Mn₃Co₂As₅ in P6₃/mmc, hexagonal, (10-10) facet
functional: r2SCAN
surface energy per unit area: 1.02 J/m^2

ScGa2Al in P4/mmm, (100) surface
functional: r2SCAN
surface energy per unit area: 1.10 J/m^2

PdSc15O16(SeO3)8 in P1
functional: r2SCAN
density: 3.97 g/cc
energy above the convex hull of competing phases: 14 meV/atom
cohesive energy per atom: 5.71 eV atom⁻¹

Ba₂O in Ibam, orthorhombic, (1 3 0) facet
functional: r²SCAN+rVV10
surface energy per unit area: 0.29 J/m^2